Simulation summary

r²SCAN predicts that a (110)-oriented surface of tin germanide SnGe3 [P-4m2, no. 115] has a surface energy γ of 0.93 J/m^2.

r²SCAN gives a (001)-oriented surface of barium gallium oxide BaGa2O4 [P2_1/m, no. 11] a surface energy γ of 0.68 J/m^2.

r²SCAN predicts that the (021) surface of Rh3Te2 [Cmcm] has a surface energy γ of 0.89 J/m^2.

GGA-PBEsol predicts that the (102) surface of MoCoB2 [Pnma] (no spin) has a surface energy γ of 3.24 J/m^2.

r2SCAN+rVV10 gives a (010)-oriented surface of Mg3TeSe2 [Cc, no. 9] a surface energy γ of 0.54 J/m^2.

r²SCAN predicts that a (111)-oriented surface of tungsten carbide W2C [Pbcn, no. 60] has a surface energy γ of 2.82 J/m^2.

r²SCAN predicts that the (21-32) surface of YbHg2 [P6/mmm] has a surface energy γ of 0.79 J/m^2.

r²SCAN predicts that a (111)-oriented surface of L12 YbTl3 has a surface energy γ of 0.52 J/m^2.

r²SCAN predicts that a (001)-oriented surface of samarium scandium silicide SmScSi [I4/mmm, no. 139] has a surface energy γ of 0.86 J/m^2.

r2SCAN+rVV10 gives a (210)-oriented surface of B20 CoSi [P2_13, no. 198] (non-spin-polarized) a surface energy γ of 2.61 J/m^2.

r2SCAN+rVV10 predicts that a (100)-oriented surface of yttrium bismuth telluride Y4BiTe3 [Pm-3m, no. 221] has a surface energy γ of 0.56 J/m^2.

r²SCAN predicts that the (001) surface of K4ThO4 [C2/m] has a surface energy γ of 0.17 J/m^2.